With r²SCAN, we obtain for BeAu₂I₃Br (Cm) (remark: without LO-TO splitting) a top optical phonon of 563 cm⁻¹.

With AM05, we obtain for VPd (Pmma) a volume of 13.6 Å³ per atom.

Calculations on TiCuAl₄ (Amm2) with GGA-PBEsol yield a longitudinal speed of sound in a polycrystal of 7.173 km/s, a transverse speed of sound in a polycrystal of 4.233 km/s and an elastic Debye temperature of 569.4 K.

Calculations on SbB₃P₂As₂ (P3m1) with SevenNet-l3i5 (machine-learned potential) (remark: without LO-TO splitting) yield a top optical phonon of 730 cm⁻¹.